formula, case, functional, remark, "overall reaction energy, normalized per atom removed [eV]"
amorphous-phase AlF₃, "reaction Al* + 3 F* + Al(CH3)3(g) → Al vacancy + AlF2(CH3)(g) + AlF(CH3)2(g) at a top Al atom (originally bonded to 5 F), 1.39 nm² slab cell", RPBE//r2SCAN+rVV10, r2SCAN+rVV10 missed its lab check on which materials etch; one site of one small amorphous model, 2.00
δ-phase ZnCl₂(100), "reaction Zn* + 2 Cl* + 2 CH3OH(g) → Zn vacancy + Zn(OCH3)2(g) + 2 HCl(g) at a top Zn atom (originally bonded to 4 Cl), 1.82 nm² slab cell", r2SCAN+rVV10, this method missed its lab check on which materials etch, 4.67
fluorinated α-phase Al₂O₃(0001) with 10.2 F per square nanometre, "reaction Al* + 3 F* + 2 HBr(g) → Al vacancy + AlFBr2(g) + 2 HF(g) at a top Al atom (originally bonded to 3 F and 3 O), restructured surface, 1.37 nm² supercell", RPBE//r2SCAN+rVV10, "r2SCAN+rVV10 missed its lab check on which materials etch; the starting site has a lower form; the surface has many rebuilt forms, and lower ones may exist", 3.23
a-HfO₂ with 6.7 F/nm², "reaction Hf* + 4 F* + 3 SiBr4(g) → Hf vacancy + HfFBr3(g) + 3 SiFBr3(g) at a top Hf atom (originally bonded to 5 F and 1 O), 1.19 nm² slab cell", HSE06-D3(BJ)//r2SCAN+rVV10, "r2SCAN+rVV10 missed its lab check on which materials etch; one patch of a glass that a learned potential made; the surface is metastable, as it has a lower form", 3.09
MgF2(110), "reaction Mg* + 2 F* + PMe3(g) → Mg vacancy + MgF2(PMe3)(g) at a top Mg atom (originally bonded to 5 F), 1.58 nm² cell", ωB97M-V//r2SCAN+rVV10, not checked against measurements, 4.94
β-ZrF₄(100) surface, "reaction Zr* + 4 F* + 2 Sn(acac)2(g) → Zr vacancy + ZrF2(acac)2(g) + 2 SnF(acac)(g) at a top Zr atom (originally bonded to 6 F), 1.54 nm² slab cell", rev-vdW-DF2//r2SCAN+rVV10, r2SCAN+rVV10 missed its lab check on which materials etch, 1.80
β-ZrF₄(1̄11) surface, "reaction Zr* + 4 F* + HBr(g) → Zr vacancy + ZrF3Br(g) + HF(g) at a top Zr atom (originally bonded to 6 F), 1.80 nm² slab cell", ωB97M-V//r2SCAN+rVV10, r2SCAN+rVV10 missed its lab check on which materials etch, 2.95
YF₃(010) facet, "reaction Y* + 3 F* + 2 SiH4(g) → Y vacancy + YH2F(g) + 2 SiH3F(g) at a top Y atom (originally bonded to 8 F), 1.66 nm² slab cell", RPBE//r2SCAN+rVV10, r2SCAN+rVV10 missed its lab check on which materials etch, 6.22